Task: estimate the DFT-PBEsol result for ScGa2AlO6 (R3).
Answer: cell volume per atom 9.9 Å3/atom

Task: estimate the DFT-PBEsol result for ordered Ta0.5Nb0.5O2 (Cmmm, No. 65) (pressurized to 4 GPa).
Answer: density of electronic states g(E) within roughly 0.2 eV on either side of the Fermi level 0.469 states/eV per atom

Task: estimate the DFT-PBEsol result for a 2D form of ordered TiS0.5Se1.5.
Answer: density of electronic states g(E) within roughly 0.2 eV on either side of the Fermi level 0.254 states/eV per atom

Q: What does PET-OMAD-S (machine-learned potential) give for ordered Na0.5Li0.5ScTe2 (P4/mmm, No. 123)?
A: The lowest Γ-point phonon frequency excluding acoustic modes (imaginary reported as negative) is 36.01 cm-1.

Q: What does DFT (LDA) give for Ta2O5 (Cmmm, No. 65) (uniaxial [010] strain of -2%)?
A: The strain energy is 4.942 meV atom⁻¹ and the uniaxial stress (+ tensile, − compressive) is -5.947 GPa.

Q: What does SevenNet-l3i5 (machine-learned potential) give for Cs3BrI2 (I4/mmm)?
A: The bulk modulus K is 8 GPa.

Q: What does CHGNet 0.3.0+D3(BJ) (machine-learned potential) give for Sr2NCl (R-3m) (-1% biaxial strain in the (0001) plane) (remark: without LO-TO splitting)?
A: The highest-frequency Γ mode without LO–TO splitting is 311 cm-1.

Task: estimate the DFT-PBE result for BaAlGe (P-6m2, No. 187) (under biaxial strain of +2.25% in the (0001) plane).
Answer: cell volume per atom 29.6 Å3/atom

Q: What does r²SCAN+rVV10 give for SnSiGe8C2 (Cm) (-1.6% biaxial strain in the (010) plane)?
A: The density of electronic states g(E) within roughly 0.4 eV on either side of the Fermi level is 0.078 states/eV per atom.

Q: What does PET-OMat-S (machine-learned potential) give for half-Heusler MgCuSb?
A: The ΔH_f is -0.26 eV per atom.

Q: What does DFT-PBEsol give for BaCaNI (Pmm2)?
A: The crystallographic density D_x is 4.071 g/cm3, the mean nearest-neighbour distance is 2.576 Å, the unit-cell parameter a is 3.958 Å, the b lattice parameter is 4.203 Å, the c is 7.805 Å and the average N-site bond length (4 nearest neighbors) is 2.423 Å.

Q: What does PET-OMat-S (machine-learned potential) give for LiAlSe2 (R-3m, No. 166)?
A: The cell volume per atom is 19.1 Å3/atom.

Q: What does DFT-PBE give for Co4GeSi (P-6m2) (at 2.5 GPa)?
A: The calculated electronic band gap is 0.00 eV.

Q: What does DFT-PBE give for Hf3ZrCN3 (Pmm2, No. 25) (under biaxial strain of -3% in the (001) plane)?
A: The cell volume per atom is 11.5 Å3/atom.

Q: What does HSE06@PBE give for ordered W0.25Mo0.75Te2 (Pmm2, No. 25)?
A: The calculated electronic band gap is 1.15 eV.

Q: What does DFT-PBE give for cubic SrTiO3 (Pm-3m, No. 221)?
A: The ν_VRH is 0.235, the longitudinal acoustic velocity (polycrystalline average) is 7.941 km s⁻¹, the isotropic aggregate V_S is 4.673 km s⁻¹ and the elastic Debye temperature θ_D is 669.0 K.
Measurements on SrTiO3 (Pm-3m) find a Poisson's ratio of 0.237, a longitudinal speed of sound of 8.029 km/s (perovskite, cubic, 298 K, Hill average of single-crystal constants, ultrasonic pulse), a transverse speed of sound of 4.78 km/s (perovskite structure, polycrystal) and a Debye temperature of 689.6 K (perovskite, cubic, 298 K, from elastic constants, Hill average of single-crystal constants, ultrasonic pulse).

Task: estimate the DFT-PBEsol result for ScNbO4 (I-4m2, No. 119).
Answer: cell volume per atom 13.0 Å3/atom

Task: estimate the DFT-r2SCAN result for ordered Hf0.5Ti0.5NbC2 (C2/m, No. 12).
Answer: cell volume per atom 11.3 Å3/atom

Task: estimate the PBEsol+D3 result for ordered In0.5Ga0.5S (P-6m2, No. 187) (pressurized to 2 GPa).
Answer: cell volume per atom 22.0 Å3/atom

Task: estimate the RPBE result for half-Heusler LaPtBi (F-43m, No. 216).
Answer: ΔH_f -1.04 eV per atom

Q: What does PET-OMat-S (machine-learned potential) give for ordered HfSn0.5Si0.5O4 (Pm, No. 6)?
A: The cell volume per atom is 11.5 Å3/atom.

Q: What does GFN1-xTB (tight binding) give for ordered W0.5Mo0.5S0.75Se1.25 (P3m1, No. 156) (under biaxial strain of +1.6% in the (0001) plane)?
A: The calculated electronic band gap is 0.18 eV.

Q: What does PBE+U give for Na2Mn3O7 (P-1, No. 2)?
A: The largest local magnetic moment (spin contribution) is 3.150 μB.

Task: estimate the PBE+D3(BJ) result for Cd2SSe (P3m1).
Answer: cell volume per atom 26.7 Å3/atom

Task: estimate the Stillinger-Weber (force field) result for CdHgTe2 (P3m1).
Answer: cell volume per atom 33.8 Å3/atom

Q: What does r²SCAN+rVV10 give for ordered PtMoSe0.5Te3.5 (Pm, No. 6)?
A: The crystallographic density D_x is 8.339 g/cm3, the mean nearest-neighbour distance is 2.661 Å, the unit-cell parameter a is 6.571 Å, the b lattice parameter is 3.742 Å, the c is 12.75 Å and the lattice angle β of the conventional cell is 99.12 deg.

Task: estimate the DFT-r2SCAN result for Ti2SiGe (P-6m2) (-1.6% biaxial strain in the (0001) plane).
Answer: lowest Γ-point phonon frequency excluding acoustic modes (imaginary reported as negative) 187.3 cm-1

Task: estimate the PBE+U result for Li2LaV2O7 (I4/mmm, No. 139).
Answer: ΔH_f -2.76 eV per atom

Task: estimate the PBE0 result for SrMgF4 (P4/nmm, No. 129).
Answer: calculated smallest direct gap 8.893 eV

Q: What does DFT-PBEsol give for TaNb2P3 (I4/mmm) (at 12 GPa)?
A: The unit-cell parameter a is 3.484 Å, the c is 14.78 Å, the crystallographic density D_x is 8.505 g/cm3, the mean nearest-neighbour distance is 2.450 Å, the shortest P–neighbor distance in the first coordination shell is 2.446 Å and the first-shell P bond distance (max.) is 2.494 Å.

Q: What does MACE-MPA-0 (machine-learned potential) give for Ti4In2CN (P-3m1)?
A: The elastic stiffness c44 is 71.41 GPa.

Q: What does DFT-PBEsol give for InGa2AsSb2 (Cm, No. 8) (uniaxial [100] strain of +0.8%)?
A: The cell volume per atom is 28.5 Å3/atom.